DFT results

1. ferroelectric orthorhombic HfO₂, point defect Si(Hf), charge -1, spin 1/2, about C1 symmetry, nucleus: O with 1 Si at 1.70 Å and 2 Hf at 2.09 to 2.24 Å, 1.7 Å from the atom with the most spin: HSE (remark: the electron may be partly the host's own) isotropic ¹⁷O HFCC -34.7 MHz, ¹⁷O dipolar hyperfine coupling T (A∥ = a_iso + 2T) -6.29 MHz, net spin within the atom's Voronoi cell 0.038 electrons, net s-electron spin within the atom's projector augmented-wave sphere 0.004 electrons, atomic p spin population ρ_p (PAW sphere) 0.027 electrons
2. low quartz (SiO₂), Ga(Si)-N(O) complex, charge 0, spin 1, about C1 symmetry, nucleus: O with 1 Si at 1.59 Å and 1 Ga at 1.77 Å, 2.86 Å from the atom with the most spin: r2SCAN on HSE06 geometries (remark: in a test radical the isotropic part was over 25% off the all-electron value) isotropic ¹⁷O HFCC -3.01 MHz, ¹⁷O dipolar hyperfine coupling T (A∥ = a_iso + 2T) -1.89 MHz
3. alpha-Al2O3 (R-3c), interstitial N, charge +1, spin 1, about C1 symmetry, nucleus: O with 4 Al at 1.89 to 1.99 Å, 2.47 Å from the atom with the most spin: PBEsol on HSE06 geometries (remark: a lower, rearranged state exists; the ground state is unsure) isotropic ¹⁷O HFCC -10.0 MHz, ¹⁷O dipolar hyperfine coupling T (A∥ = a_iso + 2T) -3.67 MHz, ¹⁷O quadrupole coupling constant 2.42 MHz, net spin within the atom's Voronoi cell 0.044 electrons